Compound & Space group & System & Method & Remark & Result \\
\hline
HfZr3SeTe7 & Pm & - & HSE06+D3(BJ) & - & density of states within about 0.4 eV of the Fermi level 0.137 states/eV per atom \\
BiSn$_{2}$In$_{9}$ & P4/mmm & - & r2SCAN+SOC & - & density of states within about 0.4 eV of the Fermi level 0.490 states/eV per atom \\
AlMnV$_{4}$ (1 1 0) surface & P4/mmm & 6.3 Å thick film & DFT-PBEsol & doubtful & density of states within about 0.2 eV of the Fermi level 1.218 states/eV per atom; spin polarisation near the Fermi level -10.70 %; largest spin moment on one atom 0.926 μB \\
Au$_{5}$MgSr (1 0 0) surface & I-4m2 & 14.3 Å thick film & r2SCAN+SOC & - & work function 4.44 eV \\
IrRu$_{5}$Ti$_{6}$ & Immm & - & DFT-PBEsol & - & bulk modulus 238 GPa \\
Zr$_{3}$Hf$_{3}$S$_{2}$Se$_{10}$ & Cm & - & GLLB-SC & doubtful & mean electron effective mass 0.56 m_e \\
Zn$_{2}$Ag$_{3}$F$_{8}$ & C2/m & - & HSE12s & - & density of states within about 0.4 eV of the Fermi level 0.303 states/eV per atom \\
PdCo$_{3}$Ti$_{4}$ & C2/m & - & DFT-PBEsol & - & lattice constant a 7.318 Å; lattice constant b 4.237 Å; lattice constant c 7.312 Å; density 7.367 g/cm³; mean distance to the nearest neighbour 2.499 Å; mean distance from Pd to its 14 nearest neighbours 2.795 Å \\
BeSe (beryllium selenide) & P4/nmm & point defect I$_\text{Se}$, 1/16 substitution & DFT (LDA) & doubtful: it includes the strain energy of another functional's geometry & substitution energy 2.39 eV \\
Bi$_{2}$CaO$_{4}$ (0 0 1) surface & C2/m & 12.2 Å thick film & DFT-HSE06 & - & computed smallest direct gap 3.395 eV \\
Al$_{3}$Pt$_{2}$ & P-3m1 & point defect In$_\text{Pt}$, 8.33% In substitution & DFT-HSE06 & - & density of states within about 0.4 eV of the Fermi level 0.151 states/eV per atom \\
CuInTe2 & I-42d & Cd substituting for In, 1 in 8 & DFT-r2SCAN & doubtful & substitution energy 0.10 eV \\